Calculated properties

With HSE06, we obtain for V2MoCr (F-43m, No. 216) ((001)-plane biaxial strain: +1.5%) a volume of 13.2 Å³/atom.